Calculated properties

Task: estimate the r²SCAN result for H9 Zr8 (R32, rhombohedral) (remark: the magnetic order is undecided).
Answer: largest site-resolved magnetic moment 0.13 μB, magnetization 0.07 T and Fermi-level spin polarization magnitude 10 %

Task: estimate the r2SCAN+U+rVV10 result for K1 Mn1 O2 (P2$_1$/m, monoclinic).
Answer: largest site-resolved magnetic moment 3.30 μB, magnetization 0.00 T and ferromagnetic stabilization energy relative to the lowest competing magnetic order -54.2 meV per magnetic atom

Task: estimate the GGA-PBE result for Cr1 Mg2 O6 W1 (R3, rhombohedral).
Answer: largest site-resolved magnetic moment 2.64 μB, magnetization 0.43 T, Fermi-level spin polarization magnitude 97 % and ferromagnetic stabilization energy relative to the lowest competing magnetic order 6.6 meV per magnetic atom

Q: What does r2SCAN+U give for F11 Fe2 Rb7 (C2/c, monoclinic)?
A: The largest site-resolved magnetic moment is 3.45 μB, the magnetization is 0.00 T and the ferromagnetic stabilization energy relative to the lowest competing magnetic order is -58 meV per magnetic atom.